Computed values

We ran r²SCAN+rVV10 on a surface Mo atom (bonded to 10 Mo, and to F of the adsorbate; level with the adsorbate-free surface's top heavy atom; one of 5 alike) beside reacted SF4 (split into S (on Mo) and 4 × F (on Mo)) on clean Mo(110) surface (coverage 0.89 per nm²) (remark: other products may be lower) and found that its lower end of the Mo–Mo bond-length range is 2.54 Å, its maximum bond distance r_max(Mo–Mo) is 3.16 Å and its interatomic distance of the Mo-F bond (substrate to adsorbate) is 2.11 Å.